Formula; Space group; Case; Functional; Remark; Result
orthorhombic AgDySe2; P2_12_12_1; (011) facet, Ag termination above Se; DFT (r2SCAN); 4f levels left out; calculated gap at face 1.39 eV
sarabauite (CaSb10O10S6); -; Eu_{Ca} center; r2SCAN with HSE06 band edges; The perfect crystal gains by a distortion that a defect or a carrier set off in another calculation, so it is probably unstable at 0 K, and these numbers are for the undistorted form; "zero phonon line (hole capture at charge 0) 1.27 eV; relaxation energy (hole capture at charge 0) 0.22 eV; mean phonon energy (hole capture at charge 0) 55 meV; lower bound on the Huang Rhys factor (hole capture at charge 0) 4.0; classical barrier to nonradiative capture (hole capture at charge 0) 1.26 eV; emission peak if radiative (hole capture at charge 0) 1.05 eV"
tetragonal Co4Fe3Si; I4/mmm; (101) facet, half a plane of Si termination above Co; DFT (r2SCAN); -; work function 4.44 eV
orthorhombic barium zinc oxysulfide; Cmcm; (001) facet, half a plane of BaZnS termination above O, from the bulk band edges; hybrid DFT (HSE06); -; ionization potential 4.64 eV
monoclinic TaS4; C2/c; (010) facet, S termination above 2 S; r2SCAN+rVV10; -; tensile surface stress averaged over directions 0.1 N/m
α-quartz germania; -; (Al_{Ge} + N_{O}) complex; DFT (r2SCAN); -; "transition level above valence band (+1/0) 1.20 eV; transition level above valence band (0/-1) 2.06 eV; transition level above valence band (-1/-2) 3.48 eV"
hexagonal Ba3IrC3N3; P6_3/m; (0001) facet, Ba3IrC3N3 termination above Ba3IrC3N3; DFT (r2SCAN); -; "filled surface states above valence top 0.38 eV; tensile surface stress averaged over directions 0.7 N/m"
monoclinic ScSr3P3; P2_1/c; P_{i} center; r2SCAN+rVV10 with HSE06 band edges; further charges may be stable; emission width at 300 K (electron capture at charge +3) 0.45 eV